{"formula": "wurtzite GaN with Dy on 25% of the cation sites", "case": "stress-free, one quasi-random Ga36Dy12N48 cell, single domain", "xc": "DFT (LDA)", "remark": "not checked against measurements", "elastic constant C11 [GPa]": 264, "elastic constant C12 [GPa]": 134, "elastic constant C13 [GPa]": 121, "elastic constant C33 [GPa]": 253, "elastic constant C44 [GPa]": 68}
{"formula": "polar orthorhombic (Pca21) Hf0.5Zr0.5O2 with uncompensated vacancies on 1.56% of the O sites", "case": "(111) film at +2% biaxial strain, one quasi-random Hf16Zr16O63 cell, single domain, axis 1 the long one and 3 along the polarization as counted from fluorite", "xc": "DFT (LDA)", "remark": "not checked against measurements", "elastic constant C11 [GPa]": 357, "elastic constant C22 [GPa]": 382, "elastic constant C33 [GPa]": 364, "elastic constant C23 [GPa]": 121, "elastic constant C13 [GPa]": 106, "elastic constant C12 [GPa]": 136}
{"formula": "polar orthorhombic (Pca21) HfO2 with Ce on 12.5% of the cation sites", "case": "(111) film at +2% biaxial strain, one quasi-random Hf28Ce4O64 cell, single domain, axis 1 the long one and 3 along the polarization as counted from fluorite", "xc": "DFT (LDA)", "remark": "not checked against measurements", "elastic constant C11 [GPa]": 337, "elastic constant C22 [GPa]": 385, "elastic constant C33 [GPa]": 379, "elastic constant C23 [GPa]": 132, "elastic constant C13 [GPa]": 110, "elastic constant C12 [GPa]": 134}
{"formula": "ZrO2 in the polar orthorhombic Pca2_1 structure with Y replacing 6.25% and Ce replacing 3.12% of the cations, charge-balanced by vacancies on 1.56% of the O sites", "case": "zero stress, single Zr29Y2CeO63 SQS, single domain, axis 1 ∥ long axis, axis 3 ∥ P (fluorite reference)", "xc": "DFT-PBEsol", "remark": "not checked against measurements", "elastic constant C11 [GPa]": 341, "elastic constant C22 [GPa]": 362, "elastic constant C33 [GPa]": 359, "elastic constant C23 [GPa]": 125, "elastic constant C13 [GPa]": 115, "elastic constant C12 [GPa]": 141}
{"formula": "polar orthorhombic (Pca21) Hf0.5Zr0.5O2 with Y on 3.12% of the cation sites and Ta on 3.12% of the cation sites", "case": "stress-free, one quasi-random Hf15Zr15YTaO64 cell, single domain, axis 1 the long one and 3 along the polarization as counted from fluorite", "xc": "DFT-HSE06", "remark": "not checked against measurements", "elastic constant C11 [GPa]": 354, "elastic constant C22 [GPa]": 409, "elastic constant C33 [GPa]": 399, "elastic constant C23 [GPa]": 131, "elastic constant C13 [GPa]": 100, "elastic constant C12 [GPa]": 136}
{"formula": "Y-doped polar orthorhombic Hf0.5Zr0.5O2 (Pca2₁) with Y on 6.25% of cation sites and charge-compensating vacancies on 1.56% of O sites", "case": "Hf15Zr15Y2O63 SQS (one configuration), (001) film, in-plane strain -2% biaxial, single domain, long axis labelled 1, polarization axis labelled 3 with its sense taken from the fluorite parent", "xc": "DFT-r2SCAN", "remark": "not checked against measurements", "elastic constant C11 [GPa]": 425, "elastic constant C22 [GPa]": 395, "elastic constant C33 [GPa]": 415, "elastic constant C23 [GPa]": 146, "elastic constant C13 [GPa]": 136, "elastic constant C12 [GPa]": 191}
{"formula": "Ga-doped polar orthorhombic ZrO2 (Pca2₁) with Ga on 6.25% of cation sites and charge-compensating vacancies on 1.56% of O sites", "case": "Zr30Ga2O63 SQS (one configuration), (111) film, in-plane strain -1% biaxial, single domain, long axis labelled 1, polarization axis labelled 3 with its sense taken from the fluorite parent", "xc": "DFT-r2SCAN", "remark": "not checked against measurements; the polar phase is strongly distorted", "elastic constant C11 [GPa]": 314, "elastic constant C22 [GPa]": 391, "elastic constant C33 [GPa]": 400, "elastic constant C23 [GPa]": 136, "elastic constant C13 [GPa]": 108, "elastic constant C12 [GPa]": 128}
{"formula": "Gd-doped polar orthorhombic HfO2 (Pca2₁) with Gd on 6.25% of cation sites and charge-compensating vacancies on 1.56% of O sites", "case": "zero stress, single Hf30Gd2O63 SQS, single domain, axis 1 ∥ long axis, axis 3 ∥ P (fluorite reference)", "xc": "DFT (LDA)", "remark": "not checked against measurements", "elastic constant C11 [GPa]": 403, "elastic constant C22 [GPa]": 395, "elastic constant C33 [GPa]": 385, "elastic constant C23 [GPa]": 135, "elastic constant C13 [GPa]": 133, "elastic constant C12 [GPa]": 165}
{"formula": "wurtzite AlN with O on 6.25% of the anion sites and compensating vacancies on 2.08% of the cation sites", "case": "(0001) film at -2% biaxial strain, Al47N45O3 cell, single domain", "xc": "DFT (LDA)", "remark": "not checked against measurements", "elastic constant C11 [GPa]": 412, "elastic constant C12 [GPa]": 166, "elastic constant C13 [GPa]": 112, "elastic constant C33 [GPa]": 409, "elastic constant C44 [GPa]": 102}
{"formula": "Y-doped polar orthorhombic ZrO2 (Pca2₁) with Y on 12.5% of cation sites and charge-compensating vacancies on 3.12% of O sites", "case": "Zr28Y4O62 SQS (one configuration), (111) film, in-plane strain +2% biaxial, single domain, long axis labelled 1, polarization axis labelled 3 with its sense taken from the fluorite parent", "xc": "r2SCAN+rVV10", "remark": "not checked against measurements; the polar phase is strongly distorted; a more distorted form of the stress-free polar phase is lower", "elastic constant C11 [GPa]": 270, "elastic constant C22 [GPa]": 347, "elastic constant C33 [GPa]": 360, "elastic constant C23 [GPa]": 117, "elastic constant C13 [GPa]": 80, "elastic constant C12 [GPa]": 106}
{"formula": "polar orthorhombic ZrO2 (space group Pca2_1) with 6.25% of the cations replaced by Si and 6.25% by Ce", "case": "zero stress, single Zr28Si2Ce2O64 SQS, single domain, axis 1 ∥ long axis, axis 3 ∥ P (fluorite reference)", "xc": "r2SCAN+rVV10", "remark": "not checked against measurements", "elastic constant C11 [GPa]": 297, "elastic constant C22 [GPa]": 334, "elastic constant C33 [GPa]": 335, "elastic constant C23 [GPa]": 121, "elastic constant C13 [GPa]": 98, "elastic constant C12 [GPa]": 113}
{"formula": "wz-AlN:Zn,W with 12.5% Zn and 4.17% W as percentages of all cation sites", "case": "fully relaxed, single Al40Zn6W2N48 SQS, single domain", "xc": "DFT-r2SCAN", "remark": "not checked against measurements", "elastic constant C11 [GPa]": 362, "elastic constant C12 [GPa]": 134, "elastic constant C13 [GPa]": 107, "elastic constant C33 [GPa]": 324, "elastic constant C44 [GPa]": 105}